DFT results

HIrS$_{2}$ [#31] by rev-vdW-DF2 => lowest optical phonon at the zone centre (negative if imaginary) 91.23 cm⁻¹, onset of strong absorption (10 per μm) 1.167 eV, refractive index at 193 nm 2.038, extinction coefficient at 193 nm 1.493
Sc4CSb2 [I4/mmm] by GGA-PBEsol => lowest optical phonon at the zone centre (negative if imaginary) 90.12 cm⁻¹
EuMg5 [P6/mmm] by HSE12s => lowest optical phonon at the zone centre (negative if imaginary) 60.00 cm⁻¹
Fe3Ni7 [C2/m] by PET-OMat-S (machine-learned potential) => lowest optical phonon at the zone centre (negative if imaginary) 121.2 cm⁻¹
Li$_{2}$Al$_{2}$SiS$_{6}$ [#9] by GGA-PBEsol => lowest optical phonon at the zone centre (negative if imaginary) 57.22 cm⁻¹
Pb$_{2}$ZrTaO$_{6}$ [#225] by GGA-PBEsol => lowest optical phonon at the zone centre (negative if imaginary) -79.42 cm⁻¹
CoAl$_{8}$ [#139] by SevenNet-0 (machine-learned potential) => lowest optical phonon at the zone centre (negative if imaginary) 96.96 cm⁻¹
RuCu2Al4 [Cmmm] by HSE => lowest optical phonon at the zone centre (negative if imaginary) 112.3 cm⁻¹